Simulation summary

Calculations on monoclinic VFeLi2O4 (Cm, monoclinic) with r2SCAN yield a mass density of 4.42 g/cc and an E_coh of 5.21 eV atom⁻¹.